{"formula": "rutile SnO2", "case": "Cr_Sn, charge q = 0, 2S = 2, n_def = 1×10²⁰ cm⁻³", "xc": "PBEsol (partly with r2SCAN force constants) + T-matrix and Boltzmann transport", "remark": "the same calculation in r2SCAN missed its lab check; leaves out scattering by the defect's spin or reorientation; sensitive to a small gap between the defect's levels", "phonon thermal conductivity normal to the c-axis at 300 K [W/m·K]": 28.1, "phonon thermal conductivity parallel to the c-axis at T = 300 K [W/m·K]": 39.6}
{"formula": "entrance-channel complex of the protolysis GaF3(g) + (CH3)3CNH2(g) → Ga((CH3)3CNH)F2(g) + HF(g)", "case": "calculated as a singlet", "xc": "ωB97X-D3(BJ)", "r(H–F) for the bond made in the reaction [Å]": 2.68, "MBO of the H–F bond that forms in the reaction": 0.00}
{"formula": "a shorted capacitor of polar (Pca21) Hf0.5Zr0.5O2 (001) between Si-ended CoSi2(001) electrodes", "case": "8 cation planes thick, ordered alloy, fluorite-type CoSi2 strained to fit the film, abrupt single-domain model, polarization counted from cubic fluorite, with 1/2 F added for each outermost cation at its top interface, polarized away from the top interface", "xc": "LDA on r2SCAN+rVV10 geometries", "remark": "the same calculation in HSE06 missed its lab check; the electrode is strained by up to 5.1%; an electrode reconstructed", "φ_Bn at the interface where P points from the electrode into the film [eV]": 1.20, "electron barrier Φ_e at the interface with positive bound polarization charge [eV]": 1.26, "φ_Bp at the interface where P points from the electrode into the film [eV]": 2.76, "hole SBH at the interface on the head side of the polarization vector [eV]": 2.70}
{"formula": "interstitial O near the interface of amorphous La2O3 on amorphous SiO2", "case": "3.3 Å into the amorphous La2O3 from interface 1, bonded to 3 La + 1 O at charge 0, bonded to 4 La at charge -2", "xc": "HISS", "remark": "one site in one model; shallow levels aren't counted; the defect moves or rebonds away from this site", "stable charge state q at E_F = E_V (amorphous La2O3) [e]": 0.00, "q at E_F = E_CBM of amorphous La2O3 [e]": -2}
{"formula": "product adduct In(N(CH3)2)Cl2···Al(N(CH3)2)2Cl of the gas-phase ligand exchange between InCl3 and Al(N(CH3)2)3", "case": "calculated as a singlet", "xc": "PBE0-D3(BJ)//ωB97X-D3(BJ)", "remark": "not checked against measurements", "ΔH_298 with respect to the isolated reactants [kJ/mol]": -242.0}
{"formula": "interstitial H near the interfaces of the HfO2/SiO2/Si(001) structure", "case": "d = 1.3 Å into a-SiO2 from interface #1, Si(001) (upper face)/SiO2, CN = 1 (to Si) for q = +1, CN = 1 (to Si) for q = -1", "xc": "HISS", "remark": "one site in one model; a metastable level in HSE06; its rebonding leaves an atom further out short of a bond; not converged with the cell's size; the same calculation in HSE06 missed its lab check", "trap energy E_T − E_V for the +1/0 transition, referenced to the Si valence band [eV]": 0.41}
{"formula": "Si vacancy with added H near the interface of HfO2 on Si(001)", "case": "depth 3.1 Å in the Si, upper (001) face against HfO2, interface 1", "xc": "HSE06", "remark": "one site in one model; includes a wider rearrangement of the stack; its rebonding leaves an atom further out short of a bond; the passivant doesn't stay bonded at the defect; its depth differs with its charge; not checked against measurements", "hydrogen binding energy referenced to the free atom for a Fermi level at the silicon valence band edge (positive when bound) [eV]": 3.35, "energy required to remove H as a free atom with E_F at the center of the Si bandgap [eV]": 2.79}
{"formula": "MgZn7Se8", "sg": "F-43m", "case": "Ta on Zn's site, an ordered alloy, on the 4b site with 4 Se neighbours at a mean 2.47 Å", "xc": "DD-RSH-CAM", "zero-phonon energy for electron capture at a centre of charge +2 [eV]": 2.07, "d_FC (electron capture, initial charge state +2) [eV]": 0.30, "mean phonon energy of the q → q − 1 electron-capture transition with q = +2 [meV]": 25, "Huang–Rhys factor (lower bound) for electron capture in the +2 charge state": 11.9, "classical barrier for nonradiative electron capture in the +2 charge state [eV]": 2.60, "emission peak energy for radiative electron capture in charge state +2 [eV]": 1.77}
{"formula": "initially bare bixbyite In2O3(111) surface at an adsorbed HBr coverage of 5.1 nm⁻²", "case": "removal of one surface atom as H2O(g), 1.78 nm² supercell", "xc": "RPBE//r2SCAN+rVV10", "remark": "not checked against measurements; a rebuilt layer, which a real surface needn't reach; an upper bound", "lowest-energy removal cost among the sites examined, any ligands taken off the surface [eV]": 0.55}
{"formula": "Al3Ir", "sg": "P63/mmc", "case": "freestanding 0.21 nm thick membrane with (11-20) surface orientation, made, 1 monolayer", "xc": "r2SCAN", "remark": "not checked against measurements; partly reconstructed from the ideal cut", "formation energy per atom relative to the parent bulk crystal at 0 K [eV/atom]": 1.431, "energy relative to bulk, normalised to the nominal surface area (T = 0 K) [J/m^2]": 1.60}
{"formula": "splitting of surface-bound SiHCl into surface-bound SiH and one chlorine adatom on the silicon/titanium-terminated (131) face of C54 TiSi2 (a-axis shortest, c-axis longest)", "xc": "harmonic transition-state theory on rev-vdW-DF2", "remark": "this method missed its lab check on barriers; the saddle has no imaginary mode on a rigid slab", "log10 of the forward rate coefficient in s⁻¹ at 200 °C": 12.4, "log10 of the forward rate coefficient in s⁻¹ at 300 °C": 12.4, "log10 of the forward rate coefficient in s⁻¹ at 400 °C": 12.4, "log10 of the site-normalized backward rate constant in s⁻¹ at unit coverages, 300 °C": 6.5}
{"formula": "V_O + 2F defect close to the interface of Al2O3 on In0.5Ga0.5As(001) with cation termination", "case": "0.1 Å into In0.5Ga0.5As from interface 1 (cation-terminated top (001) face of In0.5Ga0.5As, in contact with Al2O3)", "xc": "HISS", "remark": "one site in one model; a nearby site is lower; a lower state of another sort isn't counted; not checked against measurements", "E_b relative to 2 free F atoms (positive if bound), at fixed charge q = 0 [eV]": 9.27, "binding energy relative to 2 free F atoms (positive if bound), Fermi level at the VBM of In0.5Ga0.5As [eV]": 9.27, "energy released on binding 2 free F atoms, E_F at mid-gap of In0.5Ga0.5As [eV]": 9.27, "E_b(2 F), free-atom reference, positive if bound, E_F at E_C(In0.5Ga0.5As) [eV]": 9.27}
{"formula": "(2×1)-reconstructed Si(100) surface with each dimer atom capped by one F", "case": "C atom (in C4F5; bonded to 2 C, and to Si of the surface) of reacted hexafluorobutadiene (split into C4F5 (on Si) and F (on Si)), areal coverage of 0.85 per square nanometer", "xc": "PBEsol ΔSCF on r2SCAN+rVV10 geometries", "remark": "not checked against measurements; other products may be lower", "C 1s binding energy shift with respect to C bonded to 2 C and F in the free C4F6 molecule [eV]": -3.31}
{"formula": "MgZnO2 (Pmc21) with F on 3.12% of the O sites (1.3×10²¹ cm⁻³)", "case": "ordered alloy, periodic array of neutral dopants, site beside 2 Mg and 2 Zn, at the undoped r2SCAN lattice, site symmetry m, no spin-orbit coupling", "xc": "TASK on r2SCAN geometries", "remark": "the same calculation in HSE06 missed its lab check; another form is close in energy, and other methods may prefer it", "calculated E_g(doped) − E_g(undoped), taken between host-like band edges [eV]": -0.141}
{"formula": "extra magnesium atom in amorphous SiOₓ where x = 1.75", "case": "average of the lowest-energy sites of the cells", "xc": "HSE06 on r2SCAN geometries", "remark": "not checked against measurements; the glass is a bond-switching model", "E(2+/0) - E_VBM [eV]": 2.76}
{"formula": "transition state for conversion of SiCl(CH3)2(OCH3) and CH3OH into SiCl(CH3)(OCH3)2 and CH4 by homogeneous vapor-phase protonolysis", "case": "singlet pathway", "xc": "ωB97X-D3(BJ)", "d(Si–C) of the breaking bond [Å]": 2.16, "MBO of the breaking Si–C bond": 0.73, "d(H–O) of the breaking bond [Å]": 1.13, "MBO of the breaking H–O bond": 0.52, "forming Si–O bond length [Å]": 1.80, "forming-bond Si-O Mayer BO": 0.73}
{"formula": "reaction chd* → cyclo[CH2CHCHCHCHCH]* + H* on Ru(0001) precovered with 4.9 C2H5 per nm²", "case": "1.02 nm² cell, chd: 1,3-cyclohexadiene", "xc": "harmonic transition-state theory on r2SCAN+rVV10//rev-vdW-DF2", "remark": "the same calculation in rev-vdW-DF2 missed its lab check on clean surfaces' barriers; the layer has a lower arrangement that the search missed; the layer rearranges into a higher form than its reference, and a lower one may exist; the search may have missed a lower arrangement of the layer; any barrier to entering the layer is left out; may be too fast, as any rise to the separated fragments isn't counted", "common logarithm of the reaction probability per surface collision from the gas phase at 300 °C, layer blocking not included": 0.0}
{"formula": "wurtzite Al0.67Sc0.33N(0001) film sandwiched between two Al(111) electrodes under short-circuit boundary conditions", "case": "8 cation planes thick, ordered alloy with zigzag chains of the rarer cation, fcc Al strained to fit the film, abrupt single-domain model, polarized from bottom to top, with one N vacancy in the outermost layer at the bottom interface, one per 55 Å², neutral cell", "xc": "PBEsol on r2SCAN+rVV10 geometries", "remark": "not checked against measurements; an electrode reconstructed", "uncorrected E_form per vacancy with μ set by N2 at 0 K [eV]": 3.18}
{"formula": "reaction (EtCp)* → CH3CH2CCHCHCHCH* on Co/Si-terminated CoSi2(110)", "xc": "harmonic transition-state theory on optB88-vdW//rev-vdW-DF2", "remark": "the same calculation in rev-vdW-DF2 missed its lab check on barriers", "log10 of the forward rate coefficient in s⁻¹ at 200 °C": 3.1, "log10 of the forward rate coefficient in s⁻¹ at 300 °C": 4.7, "log10 of the forward rate coefficient in s⁻¹ at 400 °C": 5.9, "common logarithm of the rate constant of the back reaction in s⁻¹ at 300 °C": 6.4}
{"formula": "uncovered TiN(100)", "case": "band of the Ti-N stretch of N bonded to Mo and five Ti (one mode per cell) at the reacting site after the step MoO2Cl2 → MoO2Cl* + Cl*, 1.2 nm² surface cell", "xc": "r2SCAN+rVV10", "remark": "the product may have lower forms", "mean length of the bonds involved in the stretch [Å]": 2.194, "k_∥ (Cartesian, interatomic, along the bond) [eV/Å²]": 2.5, "contribution of the assigned motion to the band [%]": 51}
{"formula": "rhombohedral LaAlO3", "sg": "R-3c", "case": "Ca_La-Mg_Al complex, most stable configuration of each charge state", "xc": "DD-r2SCAN", "remark": "the pair may not be bound; not checked against measurements", "E(0/2-) - E_VBM [eV]": 1.02}
{"formula": "nitrided SiO2 on 4H-SiC(11-20)", "case": "N atom (bonded to 1 H at 1.03 Å and 3 Si at 1.88 to 1.90 Å; bonded to the added H; 0.8 Å into the 4H-SiC from the interface) at interstitial H (charge +1; at the interface) in a stack", "xc": "HSE06", "remark": "one small model of the interface", "ground-state IAO charge of N [e]": -0.88}
{"formula": "β-Si3N4(0001) terminated with 6.0 NH2 and 6.0 NH groups per nm²", "case": "reaction N-H* + Si2H6 → N-SiH2(SiH3)* + H2 (first ligand exchange), cell area 1.50 nm²", "xc": "RPBE//r2SCAN+rVV10", "remark": "not checked against measurements", "E(pre-reaction complex) − E(surface) − E(gas-phase reactant) [eV]": 0.44, "energy of reaction ΔE_r (reactants and products both separated) [eV]": -0.11, "E(adsorbed products before desorption) − E(separated reactants) [eV]": -0.11, "energy required to desorb the gaseous product [eV]": 0.00}
{"formula": "clean Si(001)-2×1, with its top two layers of Ge", "case": "neutral Te atom on Si's site, 2.36 nm² cell", "xc": "rev-vdW-DF2//r2SCAN+rVV10", "remark": "r2SCAN+rVV10 missed its lab check; includes a rearrangement of the surface; may include the trapping of the dopant's carrier", "segregation energy from layer 9 to layer 3 (beneath a dimer row), negative if favorable [eV]": -1.29}